compound  case  theory  remark  Ga 1s binding energy shift without final-state effects, relative to the Ga average in the defect-free film [eV]  initial-state Ga 1s core-level shift (CLS) from the same atom's binding energy in the pristine structure [eV]
a-In–Ga–Zn–O with cation ratio In:Ga:Zn = 1:2:1  Ga atom (bonded to 4 O; 3.26 Å from the defect) at an O vacancy (charge 0; the missing O was bonded to 1 In, 1 Ga and 1 Zn; nearest metals Ga at 1.6 Å, Zn at 1.8 Å, In at 2.5 Å, Zn at 3.2 Å and Ga at 3.3 Å)  r²SCAN  not checked against measurements; a learned potential made the glass; with the core hole its sign may differ  0.37  -0.03
a-In–Ga–Zn–O with cation ratio In:Ga:Zn = 1:3:6  Ga atom (bonded to 4 O; to 5 O without the defect; 2.27 Å from the defect) at an O vacancy (charge +2; the missing O was bonded to 1 Ga and 3 Zn; nearest metals Zn at 2.2 Å, Ga at 2.3 Å, Zn at 2.5 Å, Zn at 2.6 Å and Ga at 3.1 Å)  r²SCAN  not checked against measurements; a learned potential made the glass; includes a lasting rearrangement of the glass; without the cell's charged background, about 0.2 eV higher per unit of positive charge; with the core hole its sign may differ  0.42  0.28
amorphous InGaO_x (In/Ga = 1/5)  Ga atom (bonded to 4 O; 3.66 Å from the defect) at interstitial H (charge +1; as a hydroxyl; nearest metals Ga at 2.3 Å, In at 2.4 Å, Ga at 2.5 Å, In at 2.7 Å and Ga at 2.8 Å)  r²SCAN  not checked against measurements; a learned potential made the glass; without the cell's charged background, about 0.2 eV higher per unit of positive charge; with the core hole its sign may differ  0.18  0.13
amorphous Ga2O3  Ga atom (bonded to 4 O; 3.38 Å from the defect) at interstitial H (charge -1; as a hydroxyl; nearest metals Ga at 2.3 Å, Ga at 2.3 Å, Ga at 2.4 Å, Ga at 2.5 Å and Ga at 2.9 Å)  r²SCAN  not checked against measurements; a learned potential made the glass; metals trap two of the electrons; includes a lasting rearrangement of the glass; without the cell's charged background, about 0.2 eV higher per unit of positive charge; with the core hole its sign may differ  -0.03  -0.01
amorphous GaZnO_x (Ga/Zn = 1/5)  Ga atom (bonded to 4 O; 3.77 Å from the defect) at interstitial H (charge -1; as H on metal; nearest metals Zn at 1.7 Å, Zn at 2.0 Å, Zn at 2.4 Å, Zn at 2.5 Å and Zn at 2.9 Å)  r²SCAN  not checked against measurements; a learned potential made the glass; usually not the lowest form at this charge; without the cell's charged background, about 0.2 eV higher per unit of positive charge; with the core hole its sign may differ  -0.08  -0.18
a-In–Ga–Zn–O with cation ratio In:Ga:Zn = 1:4:1  Ga atom (neighbours O at 1.77, 1.87 and 1.90 Å; H at 1.74 Å; nearest metal Ga at 3.15 Å; 1.74 Å from the defect) at an O vacancy holding one H (charge +1; as H on metal; the missing O was bonded to 1 In and 2 Ga; nearest metals Ga at 1.8 Å, Ga at 1.9 Å, In at 2.4 Å, Ga at 3.2 Å and Ga at 3.5 Å)  r²SCAN  not checked against measurements; a learned potential made the glass; without the cell's charged background, about 0.2 eV higher per unit of positive charge; with the core hole its sign may differ  0.59  0.61
amorphous Ga-Zn oxide (Ga:Zn = 5:1)  Ga atom (bonded to 4 O; 2.88 Å from the defect) at an O vacancy with one H 2.4 Å away (charge -1; as H on metal; the missing O was bonded to 2 Ga and 1 Zn; the metals nearest to the vacant site are Ga at 1.5 Å, Zn at 1.7 Å, Ga at 2.1 Å, Ga at 2.6 Å and Ga at 2.9 Å)  r²SCAN  not checked against measurements; a learned potential made the glass; metals trap two of the electrons; without the cell's charged background, about 0.2 eV higher per unit of positive charge; with the core hole its sign may differ  0.27  0.24
a-In–Ga–Zn–O with cation ratio In:Ga:Zn = 2:3:1  Ga atom (with a share of the trapped electrons; neighbours O at 1.87, 1.87 and 1.89 Å; nearest metal Ga at 2.64 Å; 1.59 Å from the defect) at an O vacancy (charge 0; the missing O was bonded to 1 In and 2 Ga; nearest metals Ga at 1.6 Å, Ga at 1.6 Å, In at 2.3 Å, Ga at 3.5 Å and Ga at 3.8 Å)  r²SCAN  not checked against measurements; a learned potential made the glass; with the core hole its sign may differ  0.11  0.33
amorphous GaZnO_x (Ga/Zn = 2/1)  Ga atom (bonded to 4 O and 1 H; to 5 O without the defect; 1.76 Å from the defect) at an O vacancy holding two H (charge +2; as one H on metal and a hydroxyl; the missing O was bonded to 2 Ga and 2 Zn; nearest metals Ga at 1.9 Å, Zn at 1.9 Å, Ga at 2.4 Å, Zn at 2.5 Å and Zn at 3.3 Å)  r²SCAN  not checked against measurements; a learned potential made the glass; without the cell's charged background, about 0.2 eV higher per unit of positive charge; with the core hole its sign may differ  0.29  0.52
amorphous InGaO_x (In/Ga = 2/1)  Ga atom (bonded to 5 O; 3.78 Å from the defect) at interstitial H (charge -1; as H on metal; nearest metals In at 1.8 Å, In at 1.9 Å, In at 2.9 Å, In at 3.0 Å and Ga at 3.7 Å)  r²SCAN  not checked against measurements; a learned potential made the glass; usually not the lowest form at this charge; without the cell's charged background, about 0.2 eV higher per unit of positive charge; with the core hole its sign may differ  0.10  -0.16
a-In–Ga–Zn–O with cation ratio In:Ga:Zn = 4:1:1  Ga atom (bonded to 5 O; 3.77 Å from the defect) at an O vacancy with one H 3.7 Å away (charge -1; as H on metal; the missing O was bonded to 4 In; the metals nearest to the vacant site are Ga at 1.7 Å, In at 1.7 Å, In at 1.8 Å, In at 3.2 Å and Zn at 3.6 Å)  r²SCAN  not checked against measurements; a learned potential made the glass; it may ionize in a larger cell; metals trap two of the electrons, and in HSE06 such forms are almost never as stable as charge +1; without the cell's charged background, about 0.2 eV higher per unit of positive charge; with the core hole its sign may differ  -0.02  0.07
amorphous InGaO_x (In/Ga = 1/2)  Ga atom (bonded to 4 O; to 5 O without the defect; 2.89 Å from the defect) at an O vacancy holding one H (charge +1; as H on metal; the missing O was bonded to 3 Ga; nearest metals Ga at 1.6 Å, Ga at 2.8 Å, Ga at 2.9 Å, In at 3.1 Å and Ga at 3.5 Å)  r²SCAN  not checked against measurements; a learned potential made the glass; without the cell's charged background, about 0.2 eV higher per unit of positive charge; with the core hole its sign may differ  0.60  0.22